Calculated properties

Within r²SCAN, the (010) surface of MnIr3Ga2 (Immm) is found to have a surface energy σ of 1.89 J/m^2. a (1 0 0)-oriented monoclinic Ge₂S₃ surface (#14) was studied in r²SCAN, where its surface energy σ equals 0.04 J/m^2. a (1 1 4̄)-oriented triclinic Nb₁₁VB₂₃H surface (#1) was studied in r²SCAN, where its surface energy σ equals 2.00 J/m^2. Within r²SCAN, a (1 0 3)-oriented surface of tetragonal Mg₃(SO₄)₂(SeO₄) (#141) is found to have a surface energy σ of 0.45 J/m^2. Within r²SCAN, the (001) surface of Ba3Y2O5F2 (I4/mmm) is found to have a surface energy σ of 0.40 J/m^2. The (130) surface of ThAl4C4 (I4/m) was studied in r2SCAN+rVV10, where its surface energy σ equals 1.73 J/m^2. Within DFT-LDA, a (1 0 1)-oriented tetragonal Sc₄Zr₂Cu₈Be₁₂Zn₃ surface (#139) is found to have a surface energy σ of 2.26 J/m^2. a (0 0 1)-oriented monoclinic Hf₁₀PdC₈S₄ surface (#10) was studied in r²SCAN, where its surface energy σ equals 0.54 J/m^2. a (1 1 0)-oriented cubic LiScNbAl surface (#216) was studied in r²SCAN, where its surface energy σ equals 1.54 J/m^2. a (31̄2̄1)-oriented rhombohedral CoOs₃Si₄ surface (#146) was studied in r²SCAN, where its surface energy σ equals 2.20 J/m^2. The (100) surface of Si2ON2 (Aea2) was studied in r²SCAN, where its surface energy σ equals 2.35 J/m^2. Within r²SCAN, a (0 0 1)-oriented orthorhombic CsZr₁₄Ga₄Si₈Bi₂ surface (#71) is found to have a surface energy σ of 0.24 J/m^2. Within r²SCAN, a (0 0 1)-oriented tetragonal Ba₃Ir₂O₇ surface (#139) is found to have a surface energy σ of 0.45 J/m^2. Within r²SCAN, a (1 0 2̄)-oriented monoclinic CaLaGaHfO₆ surface (#7) is found to have a surface energy σ of 1.48 J/m^2. Within r²SCAN, a (1 1 0)-oriented orthorhombic Zn₂SiO₅ surface (#44) is found to have a surface energy σ of 1.06 J/m^2. The (118) surface of TiPt5Si (I4/mmm) was studied in r²SCAN, where its surface energy σ equals 1.78 J/m^2.